Simulation summary

zinc-blende beryllium polonide [F4̄3m] was studied in DFT (PBEsol), where its formation energy equals -0.02 eV per atom.

Within r2SCAN+rVV10+SOC, a neutral Zn-site vacancy (V_Zn) in Zn₃Rh₂Y [P6/mmm] (36 atoms/cell) is found to have a density of states within about 0.4 eV of the Fermi level of 0.615 states/eV per atom.

Within DFT (r2SCAN), FeSn2 [Fmmm] is found to have a density of states within about 0.4 eV of the Fermi level of 0.401 states/eV per atom and a largest spin moment on one atom of 2.515 μB. In the lab, FeSn2 (tetragonal, I4/mcm) shows an ordered moment of 1.6 μB (for Fe, neutron diffraction).

Within DFT (PBEsol), Pd₄CoFe [P4/mmm] is found to have a lowest optical phonon at the zone centre (negative if imaginary) of 84.17 cm⁻¹.

Within DFT (PBEsol), the (010) face of OsScCa₂O₆ [P2₁/c] (11.2-Å-thick slab) (remark: not the ground state) is found to have a largest spin moment on one atom of 1.458 μB.

Within PET-OMat-S (machine-learned potential), a neutral Al-site vacancy (V_Al) in AlMn₃Sc₂ [R3̄m] (relative to the pure elements, supercell of 24 atoms) is found to have a formation energy of 2.70 eV.

RuO2 [Pa-3] was studied in WC, where its density of states within about 0.4 eV of the Fermi level equals 0.553 states/eV per atom.

Within hybrid DFT (HSE06), the (100) face of Co₂Y₂Mg₃ [Cmmm] (5.6-Å-thick slab) is found to have a density of states within about 0.2 eV of the Fermi level of 0.545 states/eV per atom.

Within DFT (PBEsol), SnSrBaO₄ [Cmcm] is found to have a volume of 15.5 Å³ per atom.

A (001) film of Co₂Mn₃ (~9 Å slab cut parallel to the {11-21} planes of the hexagonal parent structure) was studied in DFT (PBEsol) (remark: doubtful), where its work function equals 4.47 eV.

An Ir dopant on a Pt site (Ir_Pt) (next to 3 Pd and 9 Pt) in CuPd₂Pt₆ [P6̄m2] (16.7% Ir substitution) was studied in WC, where its density of states within about 0.4 eV of the Fermi level equals 1.316 states/eV per atom.

The (110) face of ZnYMgCa [P4mm] (10.1-Å-thick slab) was studied in DFT (PBEsol), where its density of states within about 0.2 eV of the Fermi level equals 0.855 states/eV per atom.

Mo₃Ta₂S₅Se₅ [Cm] was studied in r2SCAN+D3(BJ), where its volume equals 19.7 Å³ per atom.

Within PET-MAD-S 1.6 (machine-learned potential), VSiGe [P3₂12] is found to have an energy of mixing from VSi2 and VGe2 in the P6222 structure of 32.97 meV/atom.

A neutral Nb-site vacancy (v_Nb) (site 2 of 3) in V₂Nb₃TaC₃ [P3m1] (36 atoms/cell) was studied in DFT (r2SCAN), where its mean outward shift of the defect site's first shell of neighbours equals 0.050 Å and its largest shift of a host atom equals 0.080 Å.

Within DFT (r2SCAN), a Sn dopant on an Al site (Sn_Al) (next to 1 As and 3 P) in Al₅P₂As₂Sb [Cm] (1 of 15 replaced) is found to have a lattice constant a of 7.041 Å, a lattice constant b of 4.064 Å, a lattice constant c of 16.62 Å, a mean distance from the doped site to its 4 nearest neighbours of 2.662 Å and a change in volume per atom of 1.936 %.